DFT results

r²SCAN+rVV10 run on K2SrHfTe4 [P2/m] finished: mean Bader basin volume V_Bader of K = 22.8 Å³, mean Bader basin volume V_Bader of Sr = 19.8 Å³, mean Bader basin volume V_Bader of Hf = 15.8 Å³, mean Bader basin volume V_Bader of Te = 50.2 Å³